Calculated properties

Cd5ZnS3Se3 [P3m1] by PBE+rVV10L (remark: doubtful: it includes the strain energy of another functional's geometry) → formation energy from the elements -0.61 eV/atom